{"compound": "C54 TiGe2", "system": "(100) slab, 3.8 Å film", "method": "DFT-PBE", "specific surface energy [J m⁻²]": 1.36}